crystal	symmetry	theory	remark	result
MnAl₂TiO₆	R3, rhombohedral	r²SCAN+U and HSE06	signs depend on the cell's orientation	piezo constant e11 -0.67 C m⁻²; piezo constant e14 0.31 C m⁻²; piezo constant e15 -0.18 C m⁻²; piezo constant e22 -0.09 C m⁻²; piezo constant e31 0.26 C m⁻²; piezo constant e33 1.11 C m⁻²
Mn₃TeO₈	P1, triclinic	r²SCAN+U and HSE06	signs depend on the cell's orientation	piezo constant e21 0.00 C m⁻²; piezo constant e22 0.07 C m⁻²; piezo constant e23 0.06 C m⁻²; piezo constant e24 -0.22 C m⁻²; piezo constant e25 -0.28 C m⁻²; piezo constant e26 0.04 C m⁻²
MnInTeO6	Pc	r²SCAN+U and HSE06	signs depend on the cell's orientation	piezo constant e31 -0.70 C m⁻²; piezo constant e32 -0.70 C m⁻²; piezo constant e33 0.68 C m⁻²; piezo constant e35 0.10 C m⁻²
Zn2TeSe	I-42d	r²SCAN+rVV10 and r²SCAN	signs depend on the cell's orientation	piezo constant e14 0.02 C m⁻²; piezo constant e36 0.02 C m⁻²
La₂ZnTi₂O₈	P4̄m2, tetragonal	DFT-r2SCAN	signs depend on the cell's orientation	piezo constant e15 0.20 C m⁻²; piezo constant e31 0.13 C m⁻²
TeO₂	Ima2, orthorhombic	DFT-r2SCAN	signs depend on the cell's orientation	piezo constant e15 -0.98 C m⁻²; piezo constant e24 -0.35 C m⁻²; piezo constant e31 0.14 C m⁻²; piezo constant e32 0.17 C m⁻²; piezo constant e33 0.36 C m⁻²
AsTeSe₂	P1, triclinic	r²SCAN+rVV10 and r²SCAN	signs depend on the cell's orientation	piezo constant e21 0.02 C m⁻²; piezo constant e22 -0.03 C m⁻²; piezo constant e23 -0.03 C m⁻²; piezo constant e24 0.02 C m⁻²; piezo constant e25 -0.07 C m⁻²; piezo constant e26 -0.05 C m⁻²
AgCrTeO₆	Cc, monoclinic	r²SCAN and HSE06	signs depend on the cell's orientation	piezo constant e31 0.17 C m⁻²; piezo constant e32 -0.20 C m⁻²; piezo constant e33 0.47 C m⁻²; piezo constant e35 0.23 C m⁻²
BaTi2O5	C2	DFT-r2SCAN	signs depend on the cell's orientation	piezo constant e34 -0.55 C m⁻²; piezo constant e36 0.10 C m⁻²
Nb₄VO₁₂	P1, triclinic	r²SCAN+U and HSE06	signs depend on the cell's orientation	piezo constant e11 0.40 C m⁻²; piezo constant e12 0.03 C m⁻²; piezo constant e13 1.15 C m⁻²; piezo constant e14 -0.02 C m⁻²; piezo constant e15 0.16 C m⁻²; piezo constant e16 -2.85 C m⁻²
Ag₂InGaS₄	I4̄, tetragonal	DFT-r2SCAN	signs depend on the cell's orientation	piezo constant e14 0.35 C m⁻²; piezo constant e15 -0.02 C m⁻²; piezo constant e31 -0.04 C m⁻²; piezo constant e36 0.20 C m⁻²
MgBe₂Se₃	Cc, monoclinic	DFT-r2SCAN	signs depend on the cell's orientation	piezo constant e31 -0.05 C m⁻²; piezo constant e32 -0.02 C m⁻²; piezo constant e33 -0.02 C m⁻²; piezo constant e35 -0.04 C m⁻²
CrSnRuO₆	P4₂nm, tetragonal	PBEsol+U	signs depend on the cell's orientation	piezo constant e15 0.23 C m⁻²; piezo constant e31 0.32 C m⁻²; piezo constant e33 0.06 C m⁻²
Lu₁₅YO₂₄	C2, monoclinic	DFT-r2SCAN	signs depend on the cell's orientation	piezo constant e14 0.00 C m⁻²; piezo constant e16 0.03 C m⁻²; piezo constant e21 0.02 C m⁻²; piezo constant e22 0.01 C m⁻²; piezo constant e23 0.01 C m⁻²; piezo constant e25 0.00 C m⁻²
Sc₂AlCrO₆	R3, rhombohedral	r²SCAN+U and HSE06	signs depend on the cell's orientation	piezo constant e11 0.09 C m⁻²; piezo constant e14 -0.02 C m⁻²; piezo constant e15 0.09 C m⁻²; piezo constant e22 -0.18 C m⁻²; piezo constant e31 0.37 C m⁻²; piezo constant e33 1.84 C m⁻²
La₃YSc₄O₁₂	Pm, monoclinic	DFT-r2SCAN	signs depend on the cell's orientation	piezo constant e31 -0.02 C m⁻²; piezo constant e32 -0.09 C m⁻²; piezo constant e33 -0.30 C m⁻²; piezo constant e35 -0.06 C m⁻²
Mg₂HgZnS₄	I4̄2m, tetragonal	DFT-r2SCAN	signs depend on the cell's orientation	piezo constant e14 -0.30 C m⁻²; piezo constant e36 -0.34 C m⁻²
Ca₄MgAl₂Si₃O₁₄	P1, triclinic	DFT-r2SCAN	signs depend on the cell's orientation	piezo constant e31 0.14 C m⁻²; piezo constant e32 0.16 C m⁻²; piezo constant e33 0.24 C m⁻²; piezo constant e34 -0.04 C m⁻²; piezo constant e35 -0.15 C m⁻²; piezo constant e36 0.18 C m⁻²
Sr₃B₆O₁₁F₂	P2₁, monoclinic	DFT-r2SCAN	signs depend on the cell's orientation	piezo constant e34 -0.17 C m⁻²; piezo constant e36 0.01 C m⁻²
Cu₂ZrF₈	I222, orthorhombic	r²SCAN and HSE06	signs depend on the cell's orientation	piezo constant e14 0.00 C m⁻²; piezo constant e25 -0.09 C m⁻²; piezo constant e36 -0.02 C m⁻²
CuMg₂GaSe₄	I4̄2m, tetragonal	DFT-r2SCAN	signs depend on the cell's orientation	piezo constant e14 -0.16 C m⁻²; piezo constant e36 -0.09 C m⁻²
In₂GeS	I4̄2d, tetragonal	r²SCAN+rVV10 and r²SCAN	signs depend on the cell's orientation	piezo constant e14 0.18 C m⁻²; piezo constant e36 0.09 C m⁻²
CeHf3O8	P1	DFT-r2SCAN	signs depend on the cell's orientation	piezo constant e31 0.15 C m⁻²; piezo constant e32 0.43 C m⁻²; piezo constant e33 0.95 C m⁻²; piezo constant e34 -0.08 C m⁻²; piezo constant e35 -0.03 C m⁻²; piezo constant e36 0.46 C m⁻²
Li₃Nb₄O₁₂	P1, triclinic	r²SCAN and HSE06	signs depend on the cell's orientation	piezo constant e31 -0.32 C m⁻²; piezo constant e32 -0.21 C m⁻²; piezo constant e33 -1.81 C m⁻²; piezo constant e34 0.06 C m⁻²; piezo constant e35 -0.42 C m⁻²; piezo constant e36 -0.35 C m⁻²